First-principles data

| compound | symmetry | system | theory | remark | result |
|---|---|---|---|---|---|
| Ba2Au3Ge | Pmm2 | - | vdW-DF3-opt1 | - | density of states within about 0.4 eV of the Fermi energy 0.553 states/eV per atom |
| ZrSi2 | C2/c | - | optB88-vdW | - | density of states within about 0.4 eV of the Fermi energy 0.273 states/eV per atom |
| Co2Ni7PtPd2 | I4mm | - | DFT-PBEsol | - | density of states within about 0.4 eV of the Fermi energy 1.396 states/eV per atom; near-E_F spin polarization -56.62 %; max. atomic spin moment m_s 1.786 μB |
| Fe7Co2PtNi4 | P2/m | Pd atom occupying a Co lattice site (Pd_Co), 1 of 4 replaced | DFT-PBEsol | - | density of states within about 0.4 eV of the Fermi energy 0.975 states/eV per atom; near-E_F spin polarization -25.72 %; total magnetic moment per cell 46.99 μB; max. atomic spin moment m_s 2.703 μB |
| V3Cr5 | Im-3m | Ni substituting for Cr (next to 8 Cr), 1 in 20 | MN12-L | - | density of states within about 0.4 eV of the Fermi energy 0.770 states/eV per atom |
| ZnGa8Al2 | P4/mmm | neutral Ga vacancy (site 2 of 3), 33-atom cell | mBEEF | - | density of states within about 0.4 eV of the Fermi energy 0.375 states/eV per atom |
| Ag9Al2Sn | P4/mmm | - | r²SCAN+SOC | - | density of states within about 0.4 eV of the Fermi energy 0.283 states/eV per atom |
| 4H-Ag | P63/mmc | - | DFT-PBEsol | - | density of states within about 0.4 eV of the Fermi energy 0.285 states/eV per atom |
| Ti2Ni2Ga | P4/mbm | - | DFT-HSE06 | - | density of states within about 0.4 eV of the Fermi energy 0.398 states/eV per atom |
| Hf2Mn3Ga | P6_3/mmc | - | DFT-PBEsol | - | density of states within about 0.4 eV of the Fermi energy 1.008 states/eV per atom |
| Mo5Pt4 | I4/mmm | neutral Mo vacancy defect (Vac_Mo) (next to 6 Mo and 6 Pt), 27-atom supercell | SG4 | - | density of states within about 0.4 eV of the Fermi energy 0.886 states/eV per atom |
| HfTiN2 | R-3m | - | rev-vdW-DF2 | - | density of states within about 0.4 eV of the Fermi energy 0.400 states/eV per atom |
| Au2Ag7 | P-31m | Pt atom occupying an Ag lattice site (Pt_Ag) (next to 10 Ag and 2 Au), 1 of 21 replaced | HSE12s | doubtful | density of states within about 0.4 eV of the Fermi energy 0.221 states/eV per atom |
| Ag6Cu | R-3 | neutral interstitial Ne (Ne_i), 28-atom supercell | DFT-PBEsol | - | density of states within about 0.4 eV of the Fermi energy 0.260 states/eV per atom |
| Ba2CaBiO6 | R-3 | neutral O vacancy defect (Vac_O), 30-atom supercell | DFT-PBEsol | - | density of states within about 0.4 eV of the Fermi energy 0.617 states/eV per atom |
| MnFePtNi | Imm2 | neutral Pt vacancy defect (Vac_Pt), 32-atom supercell | DFT-r2SCAN | - | density of states within about 0.4 eV of the Fermi energy 0.886 states/eV per atom; near-E_F spin polarization -4.43 %; total magnetic moment per cell 1.84 μB; max. atomic spin moment m_s 3.717 μB |
| Ta5AlSi2 | Fmmm | - | DFT-r2SCAN | - | density of states within about 0.4 eV of the Fermi energy 0.258 states/eV per atom |
| hexagonal VB2 | - | neutral B vacancy defect (Va_B), 24-atom supercell | rSCAN | - | density of states within about 0.4 eV of the Fermi energy 0.366 states/eV per atom |
| B20 PdAl | - | Mg atom occupying an Al lattice site (Mg_Al), 1 of 16 replaced | DFT-PBEsol | - | density of states within about 0.4 eV of the Fermi energy 0.302 states/eV per atom |
| Y5NiPb3 | P6_3/mcm | neutral Ni vacancy defect (Vac_Ni), 36-atom supercell | r²SCAN+rVV10 | - | density of states within about 0.4 eV of the Fermi energy 0.636 states/eV per atom |
| BaSr3Pd | Pm-3m | Ag atom occupying a Pd lattice site (Ag_Pd), 25% Ag-doped | DFT-PBEsol | - | density of states within about 0.4 eV of the Fermi energy 0.888 states/eV per atom |
| Nb2Al3Pt3 | Pmmn | - | DFT (LDA) | - | density of states within about 0.4 eV of the Fermi energy 0.665 states/eV per atom |
| Ca2Rh3Pt | R-3m | Mg atom occupying a Ca lattice site (Mg_Ca), 1 of 8 replaced | optB88-vdW | - | density of states within about 0.4 eV of the Fermi energy 0.829 states/eV per atom |
| Ni12Sn3Sb | P4/mmm | Mn substituting for Ni (site 2 of 5), 8.33% Mn | DFT-PBEsol | - | density of states within about 0.4 eV of the Fermi energy 0.735 states/eV per atom; near-E_F spin polarization -3.02 %; total magnetic moment per cell 2.567 μB; max. atomic spin moment m_s 2.794 μB |